DFT results

bare Mo(110) vs. a-SiO₂ (4.1 OH/nm²), initial uptake of MoO2Cl2 after the inhibitor butyl(dimethylamino)dimethylsilane (100 Pa; a layer with a one-molecule gap in each cell wherever it stays), precursor pressure at the surface 10 Pa by transition-state theory on optB88-vdW//r²SCAN+rVV10 (no better than guessing on published processes) (remark: r2SCAN+rVV10 missed its lab check on sticking probabilities; first steps on ideal surfaces, not a film's selectivity; one patch of a glass that a learned potential made; the slab has a lower form; this approach missed its lab check on selectivity; uptake on Mo(110) is rough; uptake on SiO2 may be too high) → log10 of the ratio of the uptake rate on Mo(110) to that on SiO₂ at 250 °C 4.7, log10 of the ratio of the uptake rate on Mo(110) to that on SiO₂ at 400 °C 4.7